1. PtAuAg2 in C2/m: DFT-LDA DOS within ~0.2 eV of E_F 0.386 states/eV per atom, avg. Fermi velocity v_F 7.926 10⁵ m/s
2. Au3InBi2 in C2/m: optB88-vdW (remark: doubtful) DOS within ~0.4 eV of E_F 0.316 states/eV per atom
3. TiV3O6 in R3m, neutral Ti_V defect (site 3 of 3), supercell size: 30 atoms: DFT (PBEsol) DOS within ~0.4 eV of E_F 0.401 states/eV per atom, spin polarisation near the Fermi level 10.83 %, net μ_spin per cell 1.286 Bohr magnetons, maximum spin magnetic moment on a single atom 0.348 Bohr magnetons
4. W5Al2C3 in R-3m: r2SCAN+rVV10 (remark: doubtful: the cell's symmetry or starting geometry may have kept it from a lower structure) DOS within ~0.4 eV of E_F 0.625 states/eV per atom